First-principles data

* Rb₄NpPu₃O₈ [No. 166]: DFT (r2SCAN) magnetic moment 0.00 μ_B/atom
* AuSc₃N₂ [No. 194]: DFT (r2SCAN) magnetic moment 0.09 μ_B/atom
* Fe₄Co [No. 87]: DFT (r2SCAN) magnetic moment 2.49 μ_B/atom
* KAmBr₃ [No. 63]: r2SCAN+rVV10 magnetic moment 1.40 μ_B/atom